Simulation summary

At the hybrid DFT (HSE06) level, an N vacancy near the interface of SiO2 on Si3N4 (model 2) (1.2 Å deep in the a-Si₃N₄ layer measured from interface 2, bonded to 3 Si) (remark: one site in one model; the defect moves or rebonds away from this site; this method missed its lab check) shows a (+1/-1) charge transition level above the a-Si₃N₄ VBM of 2.15 eV, a separation between the amorphous Si₃N₄ conduction-band edge and the +1/-1 trap level, E_C − E_t of 2.30 eV, a (+1/-1) charge transition level above the a-SiO₂ VBM of 4.77 eV and a separation between the amorphous SiO₂ conduction-band edge and the +1/-1 trap level, E_C − E_t of 2.71 eV.
At the DFT (r2SCAN) level, nitrogen vacancy (V_N) close to the interface between amorphous Al₂O₃ and amorphous Si₃N₄ (4.1 Å deep in the a-Si₃N₄ layer measured from interface 2, bonded to 2 Si) (remark: one site in one model; one charge is only metastable; the glass itself may hold the carrier; its rebonding leaves an atom further out short of a bond; not converged with the cell's size; the same calculation in HSE06 missed its lab check) shows a (+3/+2) charge transition level above the a-Si₃N₄ VBM of -0.08 eV and a (+3/+1) charge transition level above the a-Si₃N₄ VBM of -0.28 eV.